Calculated properties

Compound, Space group, Case, Method, Remark, Calculated energy gap [eV]
Cs2CuAuCl2Br4, I4/mmm, "(100) surface plane, 11.2 Å thick", HSE06, -, 1.5
KNaGe2As2, -, "(11-20) film, about 8 Å thick, with Li for the outermost Na", HSE06, "doubtful: the cells may differ in a second way, such as a distortion that only some of them made, so their differences needn't come from the stated change", 1.2
Ba3Zn2Ge4, -, "film with its surfaces parallel to the (110) planes, thickness: approx. 8 Å, indexing: ordered cell, substitution: Mg for outermost Zn", HSE12s, -, 0.0
La5P4S, I4/mmm, "(110) surface plane, 11.9 Å thick", HSE06, -, 0.0
MgNi2Si2, I4/mmm, "(100) surface, 9.5 Å film", HSE06, -, 0.0
SbSeCl, P63mc, "isolated sheet, 1L", SCAN, -, 1.5
Sn2BiSbSe5, Cm, "(010) surface plane, 11.7 Å thick", TM, -, 0.9
V2S, P4/nmm, "isolated sheet, 3L", r2SCAN, -, 0.0
GaB2P3, Imm2, "(100) surface plane, 5.1 Å thick", HSE06, -, 0.6
Ta4CS5, C2/m, -, PBEsol, -, 0.0
Zr3IrGa5, P-62m, "(10-10) surface, 5.7 Å film", HSE06, -, 0.0
RhCo8, I4/mmm, -, HSE06, -, 0.0
BaPtZn3, Cmc21, "(110) surface plane, 8.1 Å thick", r2SCAN, -, 0.0
VCo2Si3, R3m, "(11-20) surface plane, 7.5 Å thick", HSE06, -, 0.0
Sn5Si3Ge2, Cm, -, optB88-vdW, -, 0.0
NaAgF2, C2/m, "(100) surface plane, 10.9 Å thick", HSE06, -, 3.7